[HISS] interstitial F in amorphous In-Ga oxide (In:Ga = 3:1), at a site where it rests at charge -1 as a fluoride ion, with F bonded to Ga at 2.05 Å, Ga at 2.07 Å, In at 2.19 Å, Fermi level at the conduction band minimum, against ½F2 (remark: a learned potential made the glass; not checked against measurements; one site in one model): formation energy at charge -1 = -2.96 eV
[HSE06 (relaxed in HSE06)] amorphous indium zinc oxide (In:Zn = 2:1 in atomic ratio) with interstitial oxygen, at a site where it rests at charge 0 as a peroxide ion, with O bonded to In at 2.21 Å, In at 2.27 Å, In at 2.27 Å, and O bonded to In at 2.09 Å, In at 2.36 Å, In at 2.64 Å, Fermi level at the conduction band minimum, against ½O2 (remark: a learned potential made the glass; not checked against measurements, and a related check on crystals missed; one site in one model): formation energy at charge 0 = 0.97 eV, formation energy at charge -1 = 0.57 eV, formation energy at charge -2 = -0.58 eV
[r²SCAN] N-vacancy defect near the interface between SiO2 and GaN(1-100), 6.2 Å into the GaN from interface 2, at a site bonded to 4 Ga, Fermi level at the VBM of GaN, against N2 molecules (remark: one site in one model; not checked against measurements): formation energy of the defect with charge q = +3 = 2.17 eV, formation energy of the defect with charge q = +2 = 2.01 eV, formation energy of the defect with charge q = +1 = 1.85 eV, formation energy of the defect with charge q = 0 = 4.21 eV, formation energy of the defect with charge q = -1 = 6.78 eV
[HSE06 (relaxed in HSE06)] O-site F dopant in low-density a-InGaZnO4 (4.75 g/cc), O site originally coordinated by Ga (1.81 Å) and two In (2.05, 2.21 Å), EF at the CBM, referenced to ½F2 and ½O2 (remark: a learned potential made the glass; not checked against measurements; one site in one model; may include the glass's own relaxation): formation energy at charge +1 = -0.19 eV
[optB88-vdW//rev-vdW-DF2] H adatom on Mo(110) precovered with 7.1 SiCl per nm², slab area 1.12 × 10⁻¹⁴ cm² per cell (remark: the same calculation in rev-vdW-DF2 missed its lab check on clean surfaces): formation energy referenced to gas-phase H2 = -0.16 eV, change in adsorbate binding energy from the clean surface (positive = weakened, negative = strengthened) = 0.51 eV
[rev-vdW-DF2] RuO adsorbed on Si-precovered Ru(0001) with 15.7 Si atoms per nm², slab area 1.02 × 10⁻¹⁴ cm² per cell (remark: this method missed its lab check on clean surfaces; the layer is metastable): formation energy relative to Ru(s), H2O(g) and H2(g) = -0.10 eV, change in adsorbate binding energy from the clean surface (positive = weakened, negative = strengthened) = -1.32 eV
[RPBE//rev-vdW-DF2] Al(CH3)2ClF on Al/Ir-terminated IrAl(110) (remark: the same calculation in rev-vdW-DF2 missed its lab check; some starts fell apart, so it may be short-lived): formation energy with Al(s), CH4(g), HCl(g), HF(g) and H2(g) as reference species = -1.17 eV
[rev-vdW-DF2] Al(CH2CHCH2)(C2H5) adsorbed on Al/Co-terminated CoAl(110) (remark: this method missed its lab check): formation energy relative to Al(s), CH4(g) and H2(g) = 2.01 eV
[r²SCAN] one added water molecule (whole or as two hydroxyls) in amorphous Ga-Zn oxide (Ga:Zn = 1:1), at a site beside a void where it rests at charge 0 as two hydroxyls, with O bonded to Ga at 1.88 Å, Ga at 1.98 Å, and O bonded to Ga at 2.00 Å, Ga at 2.14 Å, Ga at 2.20 Å, Fermi level at the conduction band minimum, against water vapour (remark: a learned potential made the glass; not checked against measurements, and a related check on crystals missed; without dispersion; one site in one model): formation energy at charge 0 = -0.62 eV
[r2SCAN+rVV10//rev-vdW-DF2] BBB on CsCl-type RuSi(110) terminated by both Ru and Si (remark: the same calculation in rev-vdW-DF2 missed its lab check; the surface itself rearranges): ΔEf [BH3(g)/H2(g) reference] = -1.50 eV
[rev-vdW-DF2] CH3O adsorbed on F-precovered Ir(111) with 11.6 F atoms per nm², slab area 1.03 × 10⁻¹⁴ cm² per cell (remark: this method missed its lab check on clean surfaces): formation energy relative to CH4(g), H2O(g) and H2(g) = 0.41 eV, change in adsorbate binding energy from the clean surface (positive = weakened, negative = strengthened) = -0.72 eV
[RPBE//rev-vdW-DF2] Zr(CH3)2Cp adsorbed on Si-terminated ZrSi2(021) (axes c < a < b) (remark: the same calculation in rev-vdW-DF2 missed its lab check): formation energy relative to Zr(s), CH4(g) and H2(g) = 6.37 eV
[HISS] F on O's site in amorphous In-Ga-Zn oxide (In:Ga:Zn = 1:3:2), at an O site originally bonded to Ga at 1.85 Å, In at 2.06 Å, In at 2.12 Å, Zn at 2.47 Å, Fermi level at the conduction band minimum, against ½F2 and ½O2 (remark: a learned potential made the glass; not checked against measurements; one site in one model): formation energy at charge +1 = 0.25 eV
[HISS] extra H atom at an interstitial site near the amorphous HfO2/amorphous In2O3 interface, site in a-HfO2 at 3.0 Å from interface no. 2, bound to 1 O in the +1 state and to 3 Hf in the -1 state, Fermi energy at the a-In2O3 valence band edge, vs. H2 molecules (remark: one site in one model; not converged with the cell's size; not checked against measurements): formation energy of the defect with charge q = -1 = 4.51 eV
[RPBE//rev-vdW-DF2] cyclic fragment cyclo[CCHCHCHCH] on Ni-terminated δ-Ni2Si(100), indexed with b < a < c (remark: the same calculation in rev-vdW-DF2 missed its lab check): ΔEf [CH4(g)/H2(g) reference] = 6.96 eV
[r²SCAN] P_In defect near the interface between HfO2 and In-terminated InP(001), 3.6 Å into the InP from interface 1, the upper cation-terminated (001) face of InP against HfO2, at a site bonded to 4 P, Fermi level at the VBM of InP, against black P and tetragonal In (remark: one site in one model; not checked against measurements): formation energy of the defect with charge q = 0 = 2.64 eV
[optB88-vdW//rev-vdW-DF2] Al(CH3CH(CH2)CH3)2Cp adsorbed on Al-terminated RuAl(100) (remark: the same calculation in rev-vdW-DF2 missed its lab check): E_form vs. Al(CH3CH(CH2)CH3)2Cp(g) = -1.93 eV, formation energy relative to Al(s), CH4(g) and H2(g) = 8.73 eV
[DD-PBE0] H2O impurity (one molecule, intact or as two OH) in amorphous 1:4:1 In-Ga-Zn oxide, at a site beside a void where it rests at charge 0 as two hydroxyls, with O bonded to Ga at 1.97 Å, In at 2.19 Å, and O bonded to Ga at 1.97 Å, Ga at 2.04 Å, Zn at 2.44 Å, Fermi level at the conduction band minimum, against water vapour (remark: a learned potential made the glass; not checked against measurements, and a related check on crystals missed; without dispersion; one site in one model; includes a lasting rearrangement of the glass): formation energy at charge 0 = -0.54 eV
[DD-PBE0] one added water molecule (whole or as two hydroxyls) in amorphous Ga-Zn oxide (Ga:Zn = 2:1), at a site beside a void where it rests at charge 0 as a whole molecule, with O bonded to Zn at 2.14 Å, Fermi level at the conduction band minimum, against water vapour (remark: a learned potential made the glass; not checked against measurements, and a related check on crystals missed; without dispersion; one site in one model): formation energy at charge 0 = -0.48 eV
[DD-PBE0] an interstitial O2 molecule in amorphous In-Ga-Zn oxide (In:Ga:Zn = 5:1:3), at a site beside a void where it rests at charge 0 as a triplet O2 molecule, with O bonded to Zn at 2.47 Å, In at 2.64 Å, and O bonded to Zn at 2.40 Å, Fermi level at the conduction band minimum, against O2 gas (remark: a learned potential made the glass; not checked against measurements, and a related check on crystals missed; without dispersion; one site in one model; includes a lasting rearrangement of the glass): formation energy at charge -1 = 0.51 eV
[DD-PBE0] F_O in amorphous In-Ga oxide (In:Ga = 1:1), O site originally coordinated by two Ga (1.98, 2.04 Å) and two In (2.16, 2.54 Å), Fermi level at the CBM, relative to ½F2 and ½O2 (remark: a learned potential made the glass; not checked against measurements; one site in one model): formation energy at charge +1 = -0.38 eV, formation energy at charge -1 = 0.49 eV
[optB88-vdW//rev-vdW-DF2] SiHOH adsorbed on Mo/Si-terminated tetragonal MoSi2(110) (remark: the same calculation in rev-vdW-DF2 missed its lab check): formation energy relative to H2O(g), SiH4(g) and H2(g) = -1.67 eV
[HSE06 (relaxed in HSE06)] self-trapped holes (a peroxide at charge +2) in amorphous In-Ga-Zn oxide (In:Ga:Zn = 1:1:2), on atoms within a few Å of an O site at the top of the valence band, originally bonded to Ga at 1.82 Å, Zn at 1.90 Å, Zn at 2.03 Å, Zn at 2.22 Å, Fermi level at the conduction band minimum, against the perfect film (remark: a learned potential made the glass; not checked against measurements, and a related check on crystals missed; one site in one model; includes a lasting rearrangement of the glass): formation energy at charge +1 = 1.88 eV
[DD-PBE0] N on O's site in amorphous Ga2O3, at an O site originally bonded to Ga at 1.82 Å, Ga at 1.91 Å, Ga at 1.95 Å, Fermi level at the conduction band minimum, against ½N2 and ½O2 (remark: a learned potential made the glass; not checked against measurements, and a related check on crystals missed; one site in one model): formation energy at charge +1 = 7.16 eV, formation energy at charge -1 = 3.20 eV